Crystal & Space group & System & Functional & Remark & Result \\
\hline
polar orthorhombic (Pca2_1) HfO$_2$, Sr on 3.12% of cation sites, compensating O vacancies on 1.56% of O sites, uncompensated O vacancies on 3.12% of O sites & - & zero pressure, one Hf$_{31}$SrO$_{61}$ SQS & r²SCAN & not checked against measurements & bulk modulus K (VRH) 204 GPa; shear modulus (Voigt–Reuss–Hill average) 105 GPa \\
Ti5Si3 & P63/mcm & Y migration by the vacancy mechanism, on Ti's site, paired with a vacancy of Ti & r²SCAN & not checked against measurements & vacancy–solute binding energy, positive for attraction 0.06 eV \\
reaction Al(CH3CH(CH2)CH3)(EtCp)* → Al(CH3CH(CH2)CH3)* + (EtCp)* on Al-terminated NiAl(100) & - & - & harmonic transition-state theory on r2SCAN+rVV10//rev-vdW-DF2 & the same calculation in rev-vdW-DF2 missed its lab check on barriers; no saddle, as the path falls straight to the products & log₁₀(k_−1/s⁻¹), reverse step, per site with θ = 1 for each reacting adsorbate, T = 300 °C 1.3 \\
amorphous oxide with a metal composition of In:Ga:Zn = 1:3:6 & - & O atom (bonded to 2 Ga and 1 Zn; 3.02 Å from the defect) at an O vacancy holding one H (charge +1; as H on metal; the missing O was bonded to 4 Zn; nearest metals Zn at 2.0 Å, Zn at 2.0 Å, Zn at 2.9 Å, Zn at 2.9 Å and Zn at 3.3 Å) & LAK on r2SCAN geometries & such values missed their lab check; a learned potential made the glass; the sign means little, as η is near 1 & ¹⁷O quadrupolar coupling constant C_Q 4.76 MHz \\
gas-phase dissociation GeCl3(OEt) → GeCl3 + OEt & - & - & CCSD(T)//ωB97X-D3(BJ) & not checked against measurements; a structure keeps a stray imaginary mode & bond dissociation energy (BDE) at 0 K 3.85 eV \\
free-standing (110) slab of monoclinic (P21/c) Hf$_{0.5}$Zr$_{0.5}$O$_2$ with 8 cation layers & - & Hf planes alternating with Zr planes, HF coverage: 3 per 38 Å² cell on each face & one-shot HSE06 on r2SCAN+rVV10 orbitals and geometries & not checked against measurements; sensitive to the arrangement of H; the k-mesh can miss a band edge & electron affinity E$_{ea}$ of the termination with the higher vacuum energy, using the bulk conduction band edge 3.30 eV; bulk-based EA of the surface with the lower E$_{vac}$ 3.18 eV \\
HF-aided aqueous reaction of water with the SiO$_2$ model cluster SiF$_3$-OSi(OH)$_3$ that breaks the Si–O bond & - & associative pathway, 3 additional explicit waters, etchant concentration 1 mol/L & LC-ωPBE-D3(BJ)/SMD//B3LYP-D4 & this method missed its lab check; another of the molecules may react from a side branch more easily & overall free-energy barrier ΔG‡ (25 °C, largest climb from the reactants or any earlier minimum) 39.8 kJ mol⁻¹; per-bond log10 TST rate (rate in s⁻¹) for 1 M etchant at T = 25 °C 5.8 \\
4H-SiC(0001) surface whose top silicon atoms each carry one chemisorbed OH & - & C atom (bonded to H, O and 2 C) of intact adsorbed AlMe2(OiPr), surface coverage 1.02 nm⁻² & PBEsol ΔSCF on r2SCAN+rVV10 geometries & not checked against measurements; an idealized termination & E$_B$(C 1s) − E$_B$(C 1s of C bonded to H, O and 2 C in gaseous AlMe2(OiPr)) -0.71 eV \\
the gas-phase dissociative electron attachment e⁻ + Hf(NiPr2)(OMe)3 → Hf(OMe)3⁻ + NiPr2 & - & - & B2GP-PLYP-D3(BJ)//ωB97X-D3(BJ) & not checked against measurements & thermochemical threshold E$_{th}$(0 K) 3.72 eV \\
Co/Al(111) (single adatom, 3% biaxial tensile strain) & - & - & transition-state theory on PBEsol & not checked against measurements; the adatom is metastable, as it's lower once it enters or rearranges the surface; it's partly embedded in the top layer; the prefactor is assumed, and may be tenfold off & site-to-site jump frequency per path along the easiest direction at 25 °C 250 s⁻¹; site-to-site jump frequency per path along the easiest direction at 100 °C 38000 s⁻¹; site-to-site jump frequency per path along the easiest direction at 250 °C 1.3e+07 s⁻¹; site-to-site jump frequency per path along the easiest direction at 400 °C 3.5e+08 s⁻¹ \\
TaH$_3$(CH$_3$O)$_2$ + SiH$_4$ → TaH$_4$(CH$_3$O) + SiH$_3$OCH$_3$ (gas-phase ligand exchange) & - & - & transition-state theory with Eckart tunneling on ωB97M-V//ωB97X-D3(BJ) & not checked against measurements; in ωB97M-V at 300 °C it's limited by the products' separation, so only an upper bound & log₁₀ of the rate coefficient in cm³ molecule⁻¹ s⁻¹ at 100 °C in the high-pressure limit -25.4; log₁₀ of the rate coefficient in cm³ molecule⁻¹ s⁻¹ at 200 °C in the high-pressure limit -21.6; log₁₀ of the rate coefficient in cm³ molecule⁻¹ s⁻¹ at 300 °C in the high-pressure limit -19.3; log₁₀ of the rate coefficient in cm³ molecule⁻¹ s⁻¹ at 400 °C in the high-pressure limit -18.1 \\
cubic La2O3 & Ia-3 & N on O's site & HSE06 & this charge state isn't settled & shortest N–La bond length, q = 0 2.45 Å; N displacement from the ideal lattice site, charge state 0 0.07 Å; shortest N–La bond length, q = -1 2.37 Å; N displacement from the ideal lattice site, charge state -1 0.01 Å \\
Si$_2$H$_6$(ads) → SiH$_3$SiH$_2$(ads) + H(ads) on Mo(110) at a F precoverage of 7.1 nm⁻² & - & 1.12 nm² surface supercell & r2SCAN+rVV10//rev-vdW-DF2 & the same calculation in rev-vdW-DF2 missed its lab check on clean surfaces' barriers; the layer rearranges into a higher form than its reference, and a lower one may exist; an adsorbate has partly split; an adsorbed state may be short-lived; it may split as it lands & activation energy (E$_a$) relative to the adsorbed reactant state 0.20 eV \\
amorphous oxide with a metal composition of In:Ga:Zn = 3:1:1 & - & Ga atom (bonded to 5 O; to 4 O without the defect; 3.60 Å from the defect) at an O vacancy with one H 2.8 Å away (charge -1; as H on metal; the missing O was bonded to 3 In; the metals nearest to the vacant site are In at 1.6 Å, In at 1.8 Å, In at 2.3 Å, In at 3.2 Å and Ga at 3.6 Å) & r²SCAN & such values missed their lab check; a learned potential made the glass; it may ionize in a larger cell; metals trap two of the electrons, and in HSE06 such forms are almost never as stable as charge +1 & quadrupole interaction constant C_Q of the ⁷¹Ga nucleus -8.1 MHz; quadrupole asymmetry parameter η 0.66 \\
bulk GaAs (F-43m) in which 1.56% of the arsenic sites are occupied by phosphorus (impurity density 3.4×10²⁰ cm⁻³) & - & neutral dopants in a periodic supercell, undoped r2SCAN lattice parameters, without SOC & r²SCAN & the same calculation in HSE06 missed its lab check & calculated doping-induced band gap change between the host-like band edges 0.005 eV \\
dissociation of adsorbed HCOOH into adsorbed HCOO and H on CO-precovered Ir(211) (9.1 CO per nm²) & - & 1.09 nm² surface supercell & harmonic transition-state theory on rev-vdW-DF2 & this method missed its lab check on clean surfaces' barriers; any barrier to entering the layer is left out & log10 of the reactive sticking coefficient at 300 °C, neglecting site blocking by the layer -2.2 \\
wurtzite AlN & P63mc & Ca on Al's site next to Ga on Al's site, charge +1, spin 1, about C1 symmetry, nucleus: Al with 4 N at 1.85 to 1.93 Å, 1.93 Å from the atom with the most spin & PBEsol on HSE06 geometries & the isotropic part lacks core polarization & a$_{iso}$(²⁷Al) -8.12 MHz; ²⁷Al anisotropic hyperfine constant b (A∥ = a + 2b) 0.33 MHz \\
low-density a-InGaZnO$_4$ (ρ = 5.24 g/cm³) & - & O atom (bonded to 1 In, 1 Ga and 1 Zn; 3.34 Å from the defect) at interstitial H (charge -1; as a hydroxyl; nearest metals Zn at 2.6 Å, In at 2.7 Å, Ga at 3.4 Å, Ga at 3.5 Å and Zn at 3.6 Å) & LAK on r2SCAN geometries & such values missed their lab check; a learned potential made the glass; metals trap two of the electrons, and in HSE06 such forms are almost never as stable as charge +1; includes a lasting rearrangement of the glass & ¹⁷O quadrupolar coupling constant C_Q 3.55 MHz \\
the gas-phase abstraction Cu(P(CH3)3)Cp + Cl → Cu(P(CH2)(CH3)2)Cp + HCl & - & - & ωB97M-V//ωB97X-D3(BJ) & this method missed its lab check on activation energies; the saddle lies below the separated products & activation enthalpy at 298 K relative to the separated reactants on the doublet surface -21.1 kJ mol⁻¹ \\
low-cristobalite SiO$_2$ (101) facet terminated by single silanols at 4.9/nm² & - & surface O atom (bonded to Si, and to Ge of the adsorbate; 0.3 Å below the adsorbate-free surface's top heavy atom) beside the adsorbed product of the step O-GeCl3* + Sb(SiMe3)3 → O-GeCl2(Sb(SiMe3)2)* + SiMe3Cl (earlier: GeCl4 binds at O-H and loses Cl as HCl), surface coverage 0.61 nm⁻² & r2SCAN on r2SCAN+rVV10 geometries & the product may have lower forms; less sure, as electrons probably drifted into a level that the hole pulls down & Bader charge on core-ionised O, counting the hole's positive charge -0.85 e \\
Ru(0001) with one hcp-bound O atom per four top-layer Ru atoms (2×2 periodicity) & - & F atom (bonded to C) of intact adsorbed CF2, surface coverage 0.99 nm⁻² & RPBE ΔSCF on r2SCAN+rVV10 geometries & its lab check passed, but had no case like this; at best metastable, as a reacted form is lower & binding energy of the F 1s photoemission line (zero at the Fermi level, calibrated using one measured line) 685.89 eV \\
amorphous SiOC (9 at.% C, no H, modeled as Si$_{42}$C$_{10}$O$_{64}$) & - & reaction Si-O + H2S → Si-SH + H-O of one molecule with one Si-O bond, unreacted molecule next to one representative bond, d(Si–O) = 1.66 Å, ∠Si–O–Si = 129°, attacked Si bound to 3 O + 1 C, leaving O to 2 Si & r2SCAN+rVV10 & the glass is a bond-switching model & r(Si_attacked–O_leaving) 1.65 Å; distance between the attacked Si and the S of the molecule 4.62 Å; distance between the attacking molecule's sulfur and the transferring hydrogen 1.34 Å; separation between the departing oxygen and the hydrogen being transferred 3.84 Å \\
aminated monoclinic HfO$_2$(001) slab with 3.8 NH$_2$ and 3.8 OH per nm², both in bridge sites & - & C atom (bonded to H and 2 C) of intact adsorbed hexafluoroacetylacetone (enol), surface coverage 0.95 nm⁻² & r2SCAN on r2SCAN+rVV10 geometries & the surface is metastable, as it has a lower form; at best metastable, as a reacted form is lower; a bond of the surface opens & ground-state Bader charge of C 0.16 e; Bader charge on core-ionised C, counting the hole's positive charge -1.18 e; screening electrons gained by the adsorbate with the core hole (Bader count, which overstates charge transfer) 0.18 \\
Nb & Im-3m & cleavage through a sheet of interstitial H in the (110) plane, 3.24 H per nm² or 1 per 4 primitive cells of the plane, neutral cell, cut between atomic planes 2.34 Å apart & RPBE on rescaled r2SCAN geometries & not checked against measurements & relaxed cleavage energy (sum over both faces) 3.62 J/m² \\